Calculated properties

| crystal | system | method | smallest bond length d(Si–O) [Å] | max. Si-O bond distance [Å] |
|---|---|---|---|---|
| (101) face of alpha-cristobalite (SiO2) bearing 4.9 silicon-bonded CH3 groups per square nanometer | surface Si atom (bonded to 4 O; 2.8 Å below the surface's top heavy atom; one of 4 alike) | r2SCAN+rVV10 | 1.61 | 1.62 |